Calculated properties

When ZrZn2Ga in P4/mmm is calculated with rSCAN, the density of states N(E) averaged over approximately E_F ± 0.2 eV is 0.289 states/eV per atom and the average electron speed at the Fermi level is 6.770 10⁵ m/s.
When ordered Ge0.25Si0.75C in Pmm2 is calculated with LAK, the density of states N(E) averaged over approximately E_F ± 0.2 eV is 0.150 states/eV per atom.
We ran PBE on PtNiGeSi in Pm and found that its density of states N(E) averaged over approximately E_F ± 0.2 eV is 0.269 states/eV per atom.
We ran LDA on CaCdGe in P-62m (remark: doubtful) and found that its density of states N(E) averaged over approximately E_F ± 0.2 eV is 0.132 states/eV per atom.
We ran WC on Na3In in I4/mmm (at 2 GPa) and found that its density of states N(E) averaged over approximately E_F ± 0.2 eV is 0.509 states/eV per atom and its average electron speed at the Fermi level is 6.012 10⁵ m/s.
We ran LAK on NiAg3 in P4/mmm (-0.5% uniaxial strain along [110]) (remark: doubtful) and found that its density of states N(E) averaged over approximately E_F ± 0.2 eV is 0.488 states/eV per atom.
We ran PBEsol on TiNbBr6 in Fm-3m (at 1 GPa) and found that its density of states N(E) averaged over approximately E_F ± 0.2 eV is 0.700 states/eV per atom, its DOS spin polarization near E_F is 1.95 % and its largest local spin magnetic moment μ_spin is 0.401 μ_B.
We ran LDA on Na2TlAlCl6 in P4/mmm and found that its density of states N(E) averaged over approximately E_F ± 0.2 eV is 0.081 states/eV per atom.
When LuDyFe4 in F-43m (+1.2% (001) biaxial strain) is calculated with PBEsol, the density of states N(E) averaged over approximately E_F ± 0.2 eV is 2.052 states/eV per atom, the DOS spin polarization near E_F is 56.43 %, the largest local spin magnetic moment μ_spin is 5.014 μ_B, the ΔE vs. the undeformed cell is 2.168 meV atom⁻¹ and the average in-plane normal stress (+ tensile, − compressive) is 1.995 GPa.
When ZrRuN2 in P4/mmm is calculated with r2SCAN, the density of states N(E) averaged over approximately E_F ± 0.2 eV is 0.558 states/eV per atom, the average electron speed at the Fermi level is 3.510 10⁵ m/s, the DOS spin polarization near E_F is -48.58 % and the largest local spin magnetic moment μ_spin is 0.416 μ_B.
We ran PW91 on MoRu2Al in Fm-3m (in the MoCo2Al lattice) and found that its density of states N(E) averaged over approximately E_F ± 0.2 eV is 0.594 states/eV per atom and its average electron speed at the Fermi level is 3.527 10⁵ m/s.
We ran PBE on Sn2SiGe3 in P3m1 (remark: doubtful) and found that its density of states N(E) averaged over approximately E_F ± 0.2 eV is 0.043 states/eV per atom.
We ran PBEsol on MgCo3O4 in P3m1 and found that its density of states N(E) averaged over approximately E_F ± 0.2 eV is 0.897 states/eV per atom, its DOS spin polarization near E_F is -72.15 % and its largest local spin magnetic moment μ_spin is 2.483 μ_B.
We ran r2SCAN on CaCoNiSb2 in I-4m2 and found that its density of states N(E) averaged over approximately E_F ± 0.2 eV is 0.483 states/eV per atom, its DOS spin polarization near E_F is -28.70 % and its largest local spin magnetic moment μ_spin is 1.271 μ_B.
When NbMoS4 in P-6m2 (+0.5% uniaxial strain along [11-20]) is calculated with PBE+D3(BJ), the density of states N(E) averaged over approximately E_F ± 0.2 eV is 0.430 states/eV per atom, the ΔE vs. the undeformed cell is 0.201 meV atom⁻¹ and the stress along the uniaxial loading direction (positive for tension) is 0.908 GPa.
We ran PBEsol on titanium mononitride (TiN) in P63/mmc (in the ZrN lattice) and found that its density of states N(E) averaged over approximately E_F ± 0.2 eV is 0.478 states/eV per atom.
When B2 TaRu in Pm-3m is calculated with PBEsol, the density of states N(E) averaged over approximately E_F ± 0.2 eV is 1.476 states/eV per atom and the average electron speed at the Fermi level is 3.344 10⁵ m/s.
When YVSe2Te2 in P-6m2 is calculated with PBE+D3(BJ) (remark: not the ground state), the density of states N(E) averaged over approximately E_F ± 0.2 eV is 0.714 states/eV per atom, the DOS spin polarization near E_F is 18.56 % and the largest local spin magnetic moment μ_spin is 1.465 μ_B.
When Ti2MoFe in P2/m is calculated with r2SCAN (remark: doubtful), the density of states N(E) averaged over approximately E_F ± 0.2 eV is 0.973 states/eV per atom, the average electron speed at the Fermi level is 3.185 10⁵ m/s, the DOS spin polarization near E_F is -2.00 % and the largest local spin magnetic moment μ_spin is 2.071 μ_B.
When YFe2 in Fd-3m (on the lattice of ZrFe2) is calculated with RPBE, the density of states N(E) averaged over approximately E_F ± 0.2 eV is 0.780 states/eV per atom, the DOS spin polarization near E_F is 1.39 % and the largest local spin magnetic moment μ_spin is 1.554 μ_B. Measurements on unstrained YFe2 (cubic, Fd-3m) find an ordered moment of 1.77 μB (for Fe, from net magnetization and neutron Y moment).
We ran PBE on MnFe in P4/mmm (remark: doubtful) and found that its density of states N(E) averaged over approximately E_F ± 0.2 eV is 1.505 states/eV per atom and its average electron speed at the Fermi level is 3.282 10⁵ m/s.
When Hf3Mo2N5 in Immm (on the lattice of Hf3Ti2N5) is calculated with MS2, the density of states N(E) averaged over approximately E_F ± 0.2 eV is 0.429 states/eV per atom.
When Au2TiMoO6 in P4/mmm is calculated with PBE (remark: doubtful), the density of states N(E) averaged over approximately E_F ± 0.2 eV is 0.220 states/eV per atom.
When Hf2V in P-3m1 (-2% biaxial strain in the (0001) plane) is calculated with PW91, the density of states N(E) averaged over approximately E_F ± 0.2 eV is 1.061 states/eV per atom.
We ran optB88-vdW on Ta2TiSi6 in C222 and found that its density of states N(E) averaged over approximately E_F ± 0.2 eV is 0.246 states/eV per atom.
When Ta3MoO6 in R3 is calculated with SCAN, the density of states N(E) averaged over approximately E_F ± 0.2 eV is 0.540 states/eV per atom.
We ran r2SCAN on FeB-type TiSi in Pnma (-1.6% uniaxial strain along [010]) and found that its density of states N(E) averaged over approximately E_F ± 0.2 eV is 0.286 states/eV per atom, its ΔE vs. the undeformed cell is 2.860 meV atom⁻¹ and its stress along the uniaxial loading direction (positive for tension) is -3.648 GPa.
When rock-salt hafnium monocarbide (at 15 GPa) is calculated with PBE, the density of states N(E) averaged over approximately E_F ± 0.2 eV is 0.132 states/eV per atom.
We ran PBE+D4 on BaAg2Ga in R-3m (+1.5% biaxial strain in the (0001) plane) and found that its density of states N(E) averaged over approximately E_F ± 0.2 eV is 0.591 states/eV per atom.
We ran PW91 on GaB3As4 in R3m and found that its density of states N(E) averaged over approximately E_F ± 0.2 eV is 0.048 states/eV per atom.
When La2Sb in I4/mmm is calculated with r2SCAN, the density of states N(E) averaged over approximately E_F ± 0.2 eV is 1.217 states/eV per atom, the Hill shear modulus is 32.25 GPa, the Young's modulus (Voigt–Reuss–Hill average) is 80.75 GPa, the elastic modulus C11 is 87.96 GPa, the elastic modulus C12 is 33.10 GPa and the elastic modulus C13 is 34.45 GPa.
We ran PBE+D4 on a sheet of Ga2Te3 and found that its density of states N(E) averaged over approximately E_F ± 0.2 eV is 0.476 states/eV per atom.